Computed values

Within HSE12s+SOC, Cs2PtS2 [Immm] (remark: without LO-TO splitting) is found to have a highest-frequency Γ mode without LO–TO splitting of 347 1/cm.